First-principles data

We ran r²SCAN on a Sc-on-Cd substitution (Sc_Cd) in NaCl-type CdS (1-in-16 replacement) (remark: doubtful) and found that its substitution energy is -2.98 eV.

We ran GGA-PBEsol on an As-on-Ge substitution (As_Ge) in Zr3GeO8 (I-42m) (1-in-4 replacement) and found that its substitution energy is 2.98 eV.

We ran r2SCAN+rVV10 on Cd substituting for Nb in fergusonite YNbO4 (C2/c) (1 in 4) and found that its substitution energy is 11.96 eV.

When a Ca-on-Mg substitution (Ca_Mg) in In5NiMg (P4/mmm) (1-in-4 replacement) is calculated with PET-OMat-S (machine-learned potential), the substitution energy is -1.25 eV.

When Ga substituting for Sc (site 2 of 3) in Y2Sc3AlN6 (C2) (1 in 9) is calculated with r2SCAN+SOC, the substitution energy is 3.99 eV.

We ran r2SCAN+rVV10 on an Au-on-Pt substitution (Au_Pt) in Cu3Au-type Ni3Pt (1-in-8 replacement) (remark: doubtful: the cells may be in different spin or electronic states, so their differences needn't come from the stated change) and found that its substitution energy is 0.67 eV.

We ran AM05 on a Nb-on-Pb substitution (Nb_Pb) in pyrite-type PbO2 (1-in-16 replacement) (remark: doubtful: it includes the strain energy of another functional's geometry) and found that its substitution energy is -6.09 eV.

We ran MS0 on an In-on-W substitution (In_W) in WTaS2Se2 (P3m1) (1-in-4 replacement) (remark: doubtful: it includes the strain energy of another functional's geometry) and found that its substitution energy is 4.03 eV.

We ran r²SCAN on a Ti-on-Zr substitution (Ti_Zr) in Nb3ZrC3 (R3m) (1-in-4 replacement) and found that its substitution energy is -0.13 eV.

When a Sc-on-Zr substitution (Sc_Zr) (next to 6 S) in Zr2Hf3S6Se4 (P3m1) (1-in-6 replacement) is calculated with MACE-MPA-0+D3(BJ) (machine-learned potential), the substitution energy is 0.22 eV.

When a vanadium-on-Mo substitution in MoNbGe4 (C2/m) (1-in-6 replacement) is calculated with GGA-PBEsol, the substitution energy is 0.08 eV.

When a Bi-on-Cd substitution (Bi_Cd) (next to 1 Se and 3 Te) in Cd2SeTe (P3m1) (1-in-16 replacement) is calculated with r²SCAN, the substitution energy is 2.32 eV.